First-principles data

Sn<sub>5</sub>SiC<sub>4</sub> (R3m) | vdW-DF-cx | DOS within ~0.2 eV of E<sub>F</sub> 0.356 states/eV per atom
VNiSi<sub>3</sub> (Cmmm) | HSE | DOS within ~0.2 eV of E<sub>F</sub> 0.250 states/eV per atom | spin polarization near E<sub>F</sub> 12.24 % | maximum local spin moment 2.214 μB
YAgCuSn (F-43m) | r²SCAN | DOS within ~0.2 eV of E<sub>F</sub> 0.302 states/eV per atom
Ta<sub>4</sub>VMn<sub>5</sub> (P4/mmm), (001) plane strained biaxially by -1% | GGA-PBEsol | DOS within ~0.2 eV of E<sub>F</sub> 0.301 states/eV per atom | elastic strain energy 4.788 meV per atom | direction-averaged in-plane stress σ<sub>ip</sub> (positive for tension) -5.784 GPa
NbRu<sub>2</sub>Ni (P4/mmm) | OFR2 | DOS within ~0.2 eV of E<sub>F</sub> 0.831 states/eV per atom | ⟨v<sub>F</sub>⟩ 4.260 10⁵ m/s
AgNiIn<sub>2</sub> (P3m1), pressure: 16 GPa | LDA (remark: doubtful: the k-mesh, or the interpolation on it, may be too coarse) | DOS within ~0.2 eV of E<sub>F</sub> 0.448 states/eV per atom | ⟨v<sub>F</sub>⟩ 6.157 10⁵ m/s
NiAl (P213) | r2SCAN-L | DOS within ~0.2 eV of E<sub>F</sub> 0.357 states/eV per atom
HgI (F-43m), at 0.5 GPa | r2SCAN+D3(BJ) | DOS within ~0.2 eV of E<sub>F</sub> 0.796 states/eV per atom | ⟨v<sub>F</sub>⟩ 3.706 10⁵ m/s | enthalpy relative to the I4/mmm phase 437.3 meV per atom